Computed values

Task: estimate the r²SCAN with independent particles and HSE06's gap result for O6 Pb1 Ti2 in C2/m, #12.
Answer: spread in the absorption edge across light polarizations 0.14 eV, ion-clamped dielectric constant within the independent-particle approximation (IPA) 5.59, photovoltaic efficiency limit for an absorber thickness of 500 nm 5.7 % and optical absorption coefficient α at 589 nm 0.00 per μm

Task: estimate the r²SCAN with independent particles and r²SCAN's gap result for Cs4 Hf1 O4 in P2₁/c, #14 (gap: own, wavelength: 532, thickness: 500).
Answer: spread in the absorption edge across light polarizations 0.05 eV, optical absorption coefficient α at 532 nm 0.00 per μm, photovoltaic efficiency limit for an absorber thickness of 500 nm 0.1 %, ion-clamped dielectric constant within the independent-particle approximation (IPA) 3.27 and constringence 26.8